First-principles data

compound	space group	method	result
Mo3Ru	P2/m	HSE06	density of states within about 0.2 eV of the Fermi level 0.694 states/eV per atom; mean Fermi velocity 5.496 10⁵ m/s
W6GeSi2	P-62m	TM	theoretical band gap 0.00 eV